Simulation summary

| crystal | symmetry | functional | result |
|---|---|---|---|
| rhombohedral Cu₃K₂CsAs₂ | R3̄m, No. 166 | r2SCAN+rVV10 | conduction-band density-of-states effective mass 0.35 m_e; effective density of states for electrons at T = 300 K 5.2e+18 cm⁻³; energy separation to the next conduction band 0.62 eV; hole eff. mass 0.95 m_e; m*_DOS,h 1.8 m_e; valence-band effective DOS at 300 K 6.3e+19 cm⁻³ |
| orthorhombic AuHgCsSe₂ | Cmme, No. 67 | r2SCAN+rVV10 | conduction-band density-of-states effective mass 0.36 m_e; effective density of states for electrons at T = 300 K 5.4e+18 cm⁻³; energy separation to the next conduction band 0.14 eV; hole eff. mass 0.66 m_e; m*_DOS,h 0.76 m_e; valence-band effective DOS at 300 K 1.7e+19 cm⁻³ |
| CsMnIO6 | P312 | DFT-r2SCAN | conduction-band density-of-states effective mass 3.4 m_e; effective density of states for electrons at T = 300 K 1.6e+20 cm⁻³; energy distance to the next-lowest conduction band with the same spin orientation 0.37 eV; hole eff. mass 48 m_e; m*_DOS,h 21 m_e; valence-band effective DOS at 300 K 2.4e+21 cm⁻³ |
| monoclinic OsCd₂Na₂O₆ | C2/m, No. 12 | DFT-r2SCAN | conduction-band density-of-states effective mass 2.2 m_e; effective density of states for electrons at T = 300 K 8.3e+19 cm⁻³; energy distance to the next-lowest conduction band with the same spin orientation 0.63 eV; hole eff. mass 1.0 m_e; m*_DOS,h 4.6 m_e; valence-band effective DOS at 300 K 2.5e+20 cm⁻³ |
| monoclinic CdSeHBr | C2/m, No. 12 | r2SCAN+rVV10 | conduction-band density-of-states effective mass 0.32 m_e; effective density of states for electrons at T = 300 K 4.4e+18 cm⁻³; energy separation to the next conduction band 0.75 eV; hole eff. mass 0.80 m_e; m*_DOS,h 1.2 m_e; valence-band effective DOS at 300 K 3.4e+19 cm⁻³ |
| orthorhombic SnAg₂SrSe₄ | I222, No. 23 | r2SCAN+rVV10 | conduction-band density-of-states effective mass 0.27 m_e; effective density of states for electrons at T = 300 K 3.6e+18 cm⁻³; energy separation to the next conduction band 1.35 eV; hole eff. mass 0.35 m_e; m*_DOS,h 0.38 m_e; valence-band effective DOS at 300 K 5.9e+18 cm⁻³ |
| triclinic V₃O₅F | P1̄, No. 2 | r2SCAN+U | conduction-band density-of-states effective mass 3.9 m_e; effective density of states for electrons at T = 300 K 1.9e+20 cm⁻³; energy distance to the next-lowest conduction band with the same spin orientation 0.18 eV; E_CBM(opposite spin) − E_CBM 1.03 eV; hole eff. mass 6.1 m_e; m*_DOS,h 4.0 m_e |
| RbLuCdSe3 | Cmcm | r2SCAN+rVV10 | conduction-band density-of-states effective mass 0.28 m_e; effective density of states for electrons at T = 300 K 3.6e+18 cm⁻³; energy separation to the next conduction band 0.25 eV; hole eff. mass 0.70 m_e; m*_DOS,h 1.0 m_e; valence-band effective DOS at 300 K 2.7e+19 cm⁻³ |
| monoclinic Tc₂TlLiO₈ | C2/m, No. 12 | DFT-r2SCAN | conduction-band density-of-states effective mass 1.8 m_e; effective density of states for electrons at T = 300 K 5.9e+19 cm⁻³; energy separation to the next conduction band 0.23 eV; hole eff. mass 1.6 m_e; m*_DOS,h 3.0 m_e; valence-band effective DOS at 300 K 1.3e+20 cm⁻³ |
| monoclinic LaFr₃F₆ | C2/m, No. 12 | DFT-r2SCAN | conduction-band density-of-states effective mass 0.44 m_e; effective density of states for electrons at T = 300 K 7.3e+18 cm⁻³; energy separation to the next conduction band 1.36 eV; hole eff. mass 2.9 m_e; m*_DOS,h 4.1 m_e; valence-band effective DOS at 300 K 2.1e+20 cm⁻³ |
| C12H4B2Br2Cl4 | C2/c | r2SCAN+rVV10 | conduction-band density-of-states effective mass 5.9 m_e; effective density of states for electrons at T = 300 K 3.6e+20 cm⁻³; energy separation to the next conduction band 0.00 eV; hole eff. mass 12 m_e; m*_DOS,h 11 m_e; valence-band effective DOS at 300 K 8.9e+20 cm⁻³ |
| triclinic TlNpO₆Te | P1, No. 1 | DFT-r2SCAN | conduction-band density-of-states effective mass 45 m_e; effective density of states for electrons at T = 300 K 7.5e+21 cm⁻³; energy separation to the next conduction band 0.50 eV; hole eff. mass 2.3 m_e; m*_DOS,h 5.2 m_e; valence-band effective DOS at 300 K 2.9e+20 cm⁻³ |
| CrSbSe | P21/c | DFT-r2SCAN | conduction-band density-of-states effective mass 3.8 m_e; effective density of states for electrons at T = 300 K 1.8e+20 cm⁻³; energy distance to the next-lowest conduction band with the same spin orientation 0.00 eV; hole eff. mass 0.37 m_e; m*_DOS,h 0.71 m_e; valence-band effective DOS at 300 K 1.5e+19 cm⁻³ |
| C8H20N6O4S2 | P-1 | r2SCAN+rVV10 | conduction-band density-of-states effective mass 6.0 m_e; effective density of states for electrons at T = 300 K 3.7e+20 cm⁻³; energy separation to the next conduction band 1.72 eV; hole eff. mass 9.3 m_e; m*_DOS,h 11 m_e; valence-band effective DOS at 300 K 9.2e+20 cm⁻³ |
| rhombohedral Rh₂Sr₃O₆ | R3̄c, No. 167 | DFT-r2SCAN | conduction-band density-of-states effective mass 9.4 m_e; effective density of states for electrons at T = 300 K 7.3e+20 cm⁻³; energy separation to the next conduction band 0.00 eV; hole eff. mass 3.4 m_e; m*_DOS,h 8.3 m_e; valence-band effective DOS at 300 K 6e+20 cm⁻³ |
| monoclinic YTb₂Tl₃Te₆ | C2/m, No. 12 | r2SCAN+rVV10 | conduction-band density-of-states effective mass 2.9 m_e; effective density of states for electrons at T = 300 K 1.2e+20 cm⁻³; energy separation to the next conduction band 0.22 eV; hole eff. mass 0.22 m_e; m*_DOS,h 0.22 m_e; valence-band effective DOS at 300 K 2.5e+18 cm⁻³ |
| trigonal NaRbCsSb | P3̄m1, No. 164 | r2SCAN+rVV10 | conduction-band density-of-states effective mass 0.18 m_e; effective density of states for electrons at T = 300 K 2e+18 cm⁻³; energy separation to the next conduction band 1.66 eV; hole eff. mass 2.8 m_e; m*_DOS,h 5.2 m_e; valence-band effective DOS at 300 K 2.9e+20 cm⁻³ |
| monoclinic Cu₂CsIBrCl | P2₁/m, No. 11 | r2SCAN+rVV10 | conduction-band density-of-states effective mass 0.39 m_e; effective density of states for electrons at T = 300 K 6.1e+18 cm⁻³; energy separation to the next conduction band 0.88 eV; hole eff. mass 2.4 m_e; m*_DOS,h 3.1 m_e; valence-band effective DOS at 300 K 1.4e+20 cm⁻³ |
| antiperovskite Na₃OI | - | DFT-r2SCAN | conduction-band density-of-states effective mass 0.30 m_e; effective density of states for electrons at T = 300 K 4.1e+18 cm⁻³; energy separation to the next conduction band 1.41 eV; hole eff. mass 4.2 m_e; m*_DOS,h 8.0 m_e; valence-band effective DOS at 300 K 5.7e+20 cm⁻³ |
| monoclinic PuBi₂Tl₃S₆ | C2/m, No. 12 | r2SCAN+rVV10 | conduction-band density-of-states effective mass 0.42 m_e; effective density of states for electrons at T = 300 K 6.8e+18 cm⁻³; energy distance to the next-lowest conduction band with the same spin orientation 0.31 eV; m*_DOS,h 19 m_e; valence-band effective DOS at 300 K 2.1e+21 cm⁻³; spacing between the uppermost valence band and the next one of like spin 0.16 eV |
| monoclinic SnCl₄·8H₂O | C2/c, No. 15 | r2SCAN+rVV10 | conduction-band density-of-states effective mass 1.1 m_e; effective density of states for electrons at T = 300 K 2.9e+19 cm⁻³; energy separation to the next conduction band 0.39 eV; hole eff. mass 11 m_e; m*_DOS,h 6.8 m_e; valence-band effective DOS at 300 K 4.5e+20 cm⁻³ |
| Eu3NbO7 | P-1 | DFT-r2SCAN | conduction-band density-of-states effective mass 16 m_e; effective density of states for electrons at T = 300 K 1.6e+21 cm⁻³; energy distance to the next-lowest conduction band with the same spin orientation 0.00 eV; E_CBM(opposite spin) − E_CBM 2.22 eV; hole eff. mass 11 m_e; m*_DOS,h 7.3 m_e |
| Li2AgSiF8 | Cmmm | DFT-r2SCAN | conduction-band density-of-states effective mass 17 m_e; effective density of states for electrons at T = 300 K 1.7e+21 cm⁻³; energy distance to the next-lowest conduction band with the same spin orientation 4.51 eV; hole eff. mass 3.3 m_e; m*_DOS,h 13 m_e; valence-band effective DOS at 300 K 1.1e+21 cm⁻³ |
| monoclinic K₂RbCs₃H₆ | C2/m, No. 12 | r2SCAN+rVV10 | conduction-band density-of-states effective mass 1.1 m_e; effective density of states for electrons at T = 300 K 2.8e+19 cm⁻³; energy separation to the next conduction band 0.36 eV; hole eff. mass 0.98 m_e; m*_DOS,h 1.1 m_e; valence-band effective DOS at 300 K 3e+19 cm⁻³ |
| tetragonal Ga₉K₂Cs | I4̄m2, No. 119 | DFT-r2SCAN | conduction-band density-of-states effective mass 0.84 m_e; effective density of states for electrons at T = 300 K 1.9e+19 cm⁻³; energy separation to the next conduction band 0.60 eV; hole eff. mass 0.25 m_e; m*_DOS,h 2.6 m_e; valence-band effective DOS at 300 K 1.1e+20 cm⁻³ |
| rhombohedral HfHSeI | R3m, No. 160 | r2SCAN+rVV10 | conduction-band density-of-states effective mass 4.3 m_e; effective density of states for electrons at T = 300 K 2.3e+20 cm⁻³; energy separation to the next conduction band 0.53 eV; hole eff. mass 0.88 m_e; m*_DOS,h 2.7 m_e; valence-band effective DOS at 300 K 1.1e+20 cm⁻³ |
| monoclinic Ba₆AsSe₃S₂ | C2/m, No. 12 | r2SCAN+rVV10 | conduction-band density-of-states effective mass 12 m_e; effective density of states for electrons at T = 300 K 1.1e+21 cm⁻³; energy distance to the next-lowest conduction band with the same spin orientation 1.22 eV; hole eff. mass 3.6 m_e; m*_DOS,h 5.5 m_e; valence-band effective DOS at 300 K 3.2e+20 cm⁻³ |
| thorite (thorium(IV) silicate) | - | DFT-r2SCAN | conduction-band density-of-states effective mass 4.6 m_e; effective density of states for electrons at T = 300 K 2.5e+20 cm⁻³; energy separation to the next conduction band 0.10 eV; hole eff. mass 1.5 m_e; m*_DOS,h 6.6 m_e; valence-band effective DOS at 300 K 4.3e+20 cm⁻³ |
| orthorhombic neodymium oxide fluoride | Pnma, No. 62 | DFT-r2SCAN | conduction-band density-of-states effective mass 2.5 m_e; effective density of states for electrons at T = 300 K 9.8e+19 cm⁻³; energy separation to the next conduction band 0.07 eV; hole eff. mass 1.7 m_e; m*_DOS,h 2.8 m_e; valence-band effective DOS at 300 K 1.2e+20 cm⁻³ |
| triclinic C₈H₈ClN₃S | P1̄, No. 2 | r2SCAN+rVV10 | conduction-band density-of-states effective mass 4.5 m_e; effective density of states for electrons at T = 300 K 2.4e+20 cm⁻³; energy separation to the next conduction band 0.08 eV; hole eff. mass 7.8 m_e; m*_DOS,h 7.2 m_e; valence-band effective DOS at 300 K 4.8e+20 cm⁻³ |
| hexagonal rubidium silicofluoride | P6₃mc, No. 186 | DFT-r2SCAN | conduction-band density-of-states effective mass 0.52 m_e; effective density of states for electrons at T = 300 K 9.4e+18 cm⁻³; energy separation to the next conduction band 1.71 eV; hole eff. mass 41 m_e; m*_DOS,h 34 m_e; valence-band effective DOS at 300 K 5e+21 cm⁻³ |
| orthorhombic MgYKSe₃ | Cmcm, No. 63 | r2SCAN+rVV10 | conduction-band density-of-states effective mass 0.73 m_e; effective density of states for electrons at T = 300 K 1.6e+19 cm⁻³; energy separation to the next conduction band 0.23 eV; hole eff. mass 1.6 m_e; m*_DOS,h 4.0 m_e; valence-band effective DOS at 300 K 2e+20 cm⁻³ |